Simulation summary

Calculations on Lu2Sn4O7 in P21 with r²SCAN with independent particles and HSE06's gap yield a spread of the onset of absorption between polarisations of 0.18 eV, an electronic permittivity by independent particles of 5.44, a limiting solar efficiency of a film 500 nm thick of 8.8 % and an absorption coefficient at 589 nm of 0.00 per μm. With r²SCAN+U with independent particles and r²SCAN+U's gap, we obtain for copper(I) vanadate (Cu3VO4) in I-42m, No. 121 a spread of the onset of absorption between polarisations of 0.06 eV, an electronic permittivity by independent particles of 7.53 and an absorption coefficient at 589 nm of 20.06 per μm. Calculations on manganese palladium oxide (MnPdO4) in P2/c, No. 13 (gap: HSE06, wavelength: 193, thickness: 500) with r²SCAN+U with independent particles and HSE06's gap yield a spread of the onset of absorption between polarisations of 0.39 eV, an absorption coefficient at 193 nm of 150.15 per μm, a limiting solar efficiency of a film 500 nm thick of 22.2 % and an electronic permittivity by independent particles of 9.55. With r²SCAN+rVV10 with independent particles and HSE06's gap, we obtain for rubidium potassium telluride (Rb3KTe4) in Pbam, No. 55 a spread of the onset of absorption between polarisations of 1.34 eV, an electronic permittivity by independent particles of 5.49, a limiting solar efficiency of a film 500 nm thick of 19.1 % and an absorption coefficient at 589 nm of 9.78 per μm. With r²SCAN with independent particles and HSE06's gap, we obtain for PZT 75/25 (Pb4Zr3TiO12) in Pm, No. 6 (gap: HSE06, wavelength: 589, thickness: 500) a spread of the onset of absorption between polarisations of 0.04 eV, an absorption coefficient at 589 nm of 0.00 per μm, a limiting solar efficiency of a film 500 nm thick of 0.0 %, an electronic permittivity by independent particles of 5.39 and a Abbe number of 22.1. With r²SCAN with independent particles and HSE06's gap, we obtain for silver uranium sulfide (AgUS3) in Pnma, No. 62 a spread of the onset of absorption between polarisations of 0.03 eV, an electronic permittivity by independent particles of 9.83, a limiting solar efficiency of a film 30 nm thick of 19.2 % and an absorption coefficient at 589 nm of 28.25 per μm. With r²SCAN with independent particles and r²SCAN's gap, we obtain for lithium praseodymium iron oxide (LiPr2FeO6) in P2_1/c, No. 14 (gap: own, wavelength: 633, thickness: 200) a spread of the onset of absorption between polarisations of 0.19 eV, an absorption coefficient at 633 nm of 19.08 per μm, a limiting solar efficiency of a film 200 nm thick of 25.3 % and an electronic permittivity by independent particles of 7.36. With r²SCAN with independent particles and HSE06's gap, we obtain for lanthanum aluminum chromium sulfide (La3AlCrS7) in P6_3, No. 173 a spread of the onset of absorption between polarisations of 0.02 eV, an electronic permittivity by independent particles of 6.69, a limiting solar efficiency of a film 30 nm thick of 9.8 % and an absorption coefficient at 589 nm of 0.00 per μm.